Computed values

ZnAl2 (P-3m1) | isotropic Eliashberg theory in PBEsol | isotropic Eliashberg T_c 1.0 K
NaAuIn2 (Cmcm) | isotropic Eliashberg theory in PBEsol | isotropic Eliashberg T_c 0.0 K
orthorhombic CaIrAl (Cmcm) | isotropic Eliashberg theory in r2SCAN | isotropic Eliashberg T_c 0.2 K
rhombohedral SbSeS (R3m) | isotropic Eliashberg theory in PBEsol | isotropic Eliashberg T_c 8.4 K
D022 TaGa3 | isotropic Eliashberg theory in PBEsol | isotropic Eliashberg T_c 0.0 K
L12 PdAu3 (Pm-3m) | isotropic Eliashberg theory in PBEsol | isotropic Eliashberg T_c 0.0 K
cubic AuPbBi (F-43m) | isotropic Eliashberg theory in PBEsol | isotropic Eliashberg T_c 0.3 K
tetragonal PtCuAl4 (P4/mmm) | isotropic Eliashberg theory in PBEsol | isotropic Eliashberg T_c 0.0 K